Computed values

Within r2SCAN+rVV10, the reaction O-H* + O-InCl2* → (O)2InCl* + HCl (later ligand exchange; following O-H* + InCl3 → O-InCl2* + HCl; the grafted In is bonded to one O and one OH of the surface) on SiO2 (amorphous, OH coverage 4.1 nm⁻²) (in-plane supercell area of 1.45 nm²) (remark: one patch of a glass that a learned potential made) is found to have a highest occupied level of the slab relative to the vacuum level before the reaction of -8.30 eV and a vacuum-aligned lowest empty level of the slab before the surface reaction of -3.14 eV.
Within r2SCAN+rVV10, the reaction GeH3SiH3(g) → GeH2SiH3* + H* (dissociative adsorption) at facing atoms of two dimer rows (bare Si and bare Si) on clean silicon (001) surface with the 2×1 reconstruction (in-plane supercell area of 2.36 nm²) (remark: its k-points omit Γ, so the gap may be too wide) is found to have a highest occupied level of the slab relative to the vacuum level before the reaction of -5.35 eV and a vacuum-aligned lowest empty level of the slab before the surface reaction of -4.77 eV.
The reaction Si-N-H* + Ti(NMe2)4 → Si-N-Ti(NMe2)3* + HNMe2 (next cycle's ligand exchange; following N-H* + SiCl4 → N-SiCl3* + HCl and then N-SiCl3* + NH3 → N-SiCl2(NH2)* + HCl and then N-SiCl2(NH2)* + NH3 → N-SiCl(NH2)2* + HCl and then N-SiCl(NH2)2* + NH3 → N-Si(NH2)3* + HCl; the grafted Si is bonded to one NH of the surface) on β-Si3N4(0001) (NH2: 6.0/nm², NH: 6.0/nm²) (in-plane supercell area of 1.50 nm²) was studied in r2SCAN+rVV10, where its highest occupied level of the slab relative to the vacuum level before the reaction equals -4.33 eV, its vacuum-aligned lowest empty level of the slab before the surface reaction equals -0.68 eV and its Δμ⊥ per cell (TS minus unreacted surface, positive toward vacuum) equals -0.24 e Å.
Within r2SCAN+rVV10, the etch step (*Ge)(*Si)(*SiH)GeH + H2O(g) → (*Ge)(*SiH)GeH(OH) + *SiH (H2O breaking the Ge-Si back bond) on Si0.5Ge0.5(100)-(2×1), with one H on each dimer atom (at the Ge that starts bonded to H at 1.54, Si at 2.40, Si at 2.46 and Ge at 2.44 Å, whose 2.40 Å bond breaks, 1.22 nm² cell) (remark: its k-points omit Γ, so the gap may be too wide; one random arrangement of the alloy) is found to have a highest occupied level of the slab relative to the vacuum level before reaction of -5.06 eV and a LUMO level of the slab before the etch step (E_vac = 0) of -3.38 eV.